Cu₄AuPd₂ (Cmcm, no. 63) by SevenNet-0 (machine-learned potential) (remark: doubtful: it relaxed to a cell whose proportions differ from the given one's by over 8%) → VRH shear modulus G 35.87 GPa, aggregate Young's modulus Y (VRH) 99.38 GPa, maximum zone-centre phonon frequency ω_max of the modelled cell 221.0 1/cm, formation energy referenced to the I4/mmm phases of Au₃Cu₄ and Pd₃Cu₄ -43.83 meV per atom, polycrystalline Poisson's ratio ν (Hill average) 0.385, longitudinal acoustic velocity (polycrystalline average) 4.110 km s⁻¹
Y4CN (Imma) by MACE-MPA-0 (machine-learned potential) → VRH shear modulus G 34.46 GPa, aggregate Young's modulus Y (VRH) 88.86 GPa, polycrystalline Poisson's ratio ν (Hill average) 0.289, longitudinal acoustic velocity (polycrystalline average) 4.879 km s⁻¹, transverse sound velocity vt of the polycrystalline aggregate 2.656 km s⁻¹, Debye characteristic temperature from elastic data 316.6 K
Ni₅Pt₂ (I4/mmm, no. 139) by MEAM (force field) → VRH shear modulus G 70.98 GPa, aggregate Young's modulus Y (VRH) 191.1 GPa, C11 349.4 GPa, C12 133.4 GPa, C13 173.6 GPa, C33 226.8 GPa
Sc₄K₃CsTe₈ (Imm2, no. 44) by PET-OMat-S (machine-learned potential) → VRH shear modulus G 16.84 GPa, aggregate Young's modulus Y (VRH) 42.36 GPa, maximum zone-centre phonon frequency ω_max of the modelled cell 233.7 1/cm, formation energy referenced to the P63/mmc phases of CsScTe₂ and KScTe₂ 4.663 meV per atom, polycrystalline Poisson's ratio ν (Hill average) 0.258, longitudinal acoustic velocity (polycrystalline average) 3.415 km s⁻¹
Rh2Pd3 (R-3m) by PET-OMat-S (machine-learned potential) → VRH shear modulus G 68.52 GPa, aggregate Young's modulus Y (VRH) 182.8 GPa, C11 302.7 GPa, C12 139.3 GPa, C13 115.3 GPa, C33 309.7 GPa
AuRb₃Br₂ (Immm, no. 71) by PBEsol → VRH shear modulus G 6.27 GPa, aggregate Young's modulus Y (VRH) 16.17 GPa, polycrystalline Poisson's ratio ν (Hill average) 0.290, longitudinal acoustic velocity (polycrystalline average) 2.245 km s⁻¹, transverse sound velocity vt of the polycrystalline aggregate 1.220 km s⁻¹, Debye characteristic temperature from elastic data 118.2 K
ZnNbTi₂ (I4/mmm, no. 139) by PET-MAD-S 1.6 (machine-learned potential) → VRH shear modulus G 40.69 GPa, aggregate Young's modulus Y (VRH) 109.2 GPa, C11 139.9 GPa, C12 114.7 GPa, C13 86.51 GPa, C33 176.1 GPa
Al₄GaN₂P₃ (I4̄m2, no. 119) by MACE-MPA-0+D3(BJ) (machine-learned potential) → VRH shear modulus G 40.46 GPa, aggregate Young's modulus Y (VRH) 108.6 GPa, C11 153.5 GPa, C12 72.31 GPa, C13 110.6 GPa, C33 153.6 GPa
Nb6Ta4MoTi (Imm2) by MACE-MPA-0 (machine-learned potential) → VRH shear modulus G 24.23 GPa, aggregate Young's modulus Y (VRH) 69.50 GPa, maximum zone-centre phonon frequency ω_max of the modelled cell 197.3 1/cm, formation energy referenced to the Immm phases of Nb₆Mo₅Ti and Nb₆Ta₅Ti 1.367 meV per atom, polycrystalline Poisson's ratio ν (Hill average) 0.434, longitudinal acoustic velocity (polycrystalline average) 4.337 km s⁻¹
Sn₃Pd₂Cu₆ (C2/m, no. 12) by PET-OMat-S (machine-learned potential) → VRH shear modulus G 21.84 GPa, aggregate Young's modulus Y (VRH) 61.41 GPa, maximum zone-centre phonon frequency ω_max of the modelled cell 186.4 1/cm, formation energy referenced to the C2/m phases of Pd₈Sn₃ and Cu₈Sn₃ -31.71 meV per atom, polycrystalline Poisson's ratio ν (Hill average) 0.406, longitudinal acoustic velocity (polycrystalline average) 3.841 km s⁻¹
Al₃PtCa (Fmm2, no. 42) by PET-OMAD-S (machine-learned potential) → VRH shear modulus G 30.70 GPa, aggregate Young's modulus Y (VRH) 81.41 GPa, polycrystalline Poisson's ratio ν (Hill average) 0.326, longitudinal acoustic velocity (polycrystalline average) 4.676 km s⁻¹, transverse sound velocity vt of the polycrystalline aggregate 2.377 km s⁻¹, Debye characteristic temperature from elastic data 295.6 K
FeTiZr₃Hf₂Se₂ (Cm, no. 8) by PET-OMat-S (machine-learned potential) → VRH shear modulus G 57.82 GPa, aggregate Young's modulus Y (VRH) 148.8 GPa, maximum zone-centre phonon frequency ω_max of the modelled cell 261.3 1/cm, formation energy referenced to the P31m phases of Hf₃Zr₃FeSe₂ and Zr₃Ti₃FeSe₂ 16.55 meV per atom, polycrystalline Poisson's ratio ν (Hill average) 0.287, longitudinal acoustic velocity (polycrystalline average) 4.692 km s⁻¹
PdMoTiZr (F4̄3m, no. 216) by EAM (force field) → VRH shear modulus G 38.31 GPa, aggregate Young's modulus Y (VRH) 106.5 GPa, C11 177.9 GPa, C12 152.5 GPa, C44 76.89 GPa, polycrystalline Poisson's ratio ν (Hill average) 0.390
TeAsCl (P6₃mc, no. 186) by PET-OMat-S+D3(BJ) (machine-learned potential) → VRH shear modulus G 17.59 GPa, aggregate Young's modulus Y (VRH) 43.65 GPa, C11 67.55 GPa, C12 21.38 GPa, C13 13.31 GPa, C33 36.15 GPa
SnZn₂SiN₄ (Pmn2₁, no. 31) by MACE-MPA-0 (machine-learned potential) → VRH shear modulus G 81.46 GPa, aggregate Young's modulus Y (VRH) 208.3 GPa, polycrystalline Poisson's ratio ν (Hill average) 0.278, longitudinal acoustic velocity (polycrystalline average) 6.838 km s⁻¹, transverse sound velocity vt of the polycrystalline aggregate 3.790 km s⁻¹, Debye characteristic temperature from elastic data 545.9 K
TaCu₂LiSeS₃ (Cm, no. 8) by SevenNet-0 (machine-learned potential) → VRH shear modulus G 11.01 GPa, aggregate Young's modulus Y (VRH) 28.11 GPa, maximum zone-centre phonon frequency ω_max of the modelled cell 404.8 1/cm, formation energy referenced to the P4̄2m phases of LiCu₂TaSe₄ and LiCu₂TaS₄ -1.546 meV per atom, polycrystalline Poisson's ratio ν (Hill average) 0.277, longitudinal acoustic velocity (polycrystalline average) 2.897 km s⁻¹
SiTeI (C2/m, no. 12) by PET-MAD-S 1.6+D3(BJ) (machine-learned potential) → VRH shear modulus G 10.53 GPa, aggregate Young's modulus Y (VRH) 25.92 GPa, polycrystalline Poisson's ratio ν (Hill average) 0.231
Au₄PdSc (C2/m, no. 12) by PET-OMAD-S (machine-learned potential) → VRH shear modulus G 44.10 GPa, aggregate Young's modulus Y (VRH) 121.0 GPa, polycrystalline Poisson's ratio ν (Hill average) 0.371, longitudinal acoustic velocity (polycrystalline average) 3.724 km s⁻¹, transverse sound velocity vt of the polycrystalline aggregate 1.685 km s⁻¹, Debye characteristic temperature from elastic data 221.1 K
MoTiHf₆C₆N₂ (Imm2, no. 44) by PET-OMat-S (machine-learned potential) → VRH shear modulus G 170.4 GPa, aggregate Young's modulus Y (VRH) 415.2 GPa, maximum zone-centre phonon frequency ω_max of the modelled cell 695.0 1/cm, polycrystalline Poisson's ratio ν (Hill average) 0.218, longitudinal acoustic velocity (polycrystalline average) 6.384 km s⁻¹, transverse sound velocity vt of the polycrystalline aggregate 3.832 km s⁻¹
Al₂MoTa₂W₃ (Pm, no. 6) by HSE06 → VRH shear modulus G 129.8 GPa, aggregate Young's modulus Y (VRH) 330.2 GPa, maximum zone-centre phonon frequency ω_max of the modelled cell 340.8 1/cm, formation energy referenced to the Pmm2 phases of W₃Mo₃Al₂ and W₃Ta₃Al₂ -42.21 meV per atom, polycrystalline Poisson's ratio ν (Hill average) 0.271, longitudinal acoustic velocity (polycrystalline average) 5.449 km s⁻¹
RuIr₃O₈ (Immm, no. 71) by MACE-MPA-0 (machine-learned potential) → VRH shear modulus G 83.72 GPa, aggregate Young's modulus Y (VRH) 226.5 GPa, formation energy referenced to the P42/mnm phases of RuO₂ and IrO₂ -6.675 meV per atom, polycrystalline Poisson's ratio ν (Hill average) 0.352, longitudinal acoustic velocity (polycrystalline average) 6.037 km s⁻¹, transverse sound velocity vt of the polycrystalline aggregate 2.881 km s⁻¹
strontium thioaluminate (I422, no. 97) by PET-OMat-S (machine-learned potential) → VRH shear modulus G 21.44 GPa, aggregate Young's modulus Y (VRH) 53.73 GPa, C11 53.48 GPa, C12 23.99 GPa, C13 16.96 GPa, C33 116.1 GPa
Sr₂Ca₂SbBiO (I4mm, no. 107) by SevenNet-l3i5+D3(BJ) (machine-learned potential) → VRH shear modulus G 20.82 GPa, aggregate Young's modulus Y (VRH) 54.49 GPa, C11 81.39 GPa, C12 41.44 GPa, C13 27.98 GPa, C33 72.46 GPa
Bi₂AgS₃F (P2₁/m, no. 11) by PBEsol → VRH shear modulus G 14.46 GPa, aggregate Young's modulus Y (VRH) 39.67 GPa, polycrystalline Poisson's ratio ν (Hill average) 0.372, longitudinal acoustic velocity (polycrystalline average) 3.116 km s⁻¹, transverse sound velocity vt of the polycrystalline aggregate 1.408 km s⁻¹